Computed values

Within rVV10, a (0 1 0)-oriented NiPuC2 surface [Amm2] (4.5-Å-thick slab) is found to have an electronic density of states near the Fermi level (within about 0.2 eV) of 1.685 states/eV per atom, a near-E_F spin polarization of 74.24 % and a maximum site-projected spin moment of 4.709 Bohr magnetons.